Computed values

| Compound | Functional | Relative energy (starting structure = 0) [eV] |
|---|---|---|
| Si: silicon with 2 O and 1 S added, and 1 Si removed, in charge state +2, structure 280280 | PBEsol | -0.74 |
| HfO2: polar orthorhombic HfO2 with 1 N and 3 H added, and 1 O removed, in charge state −1, structure b73cf9 | PBEsol | -0.51 |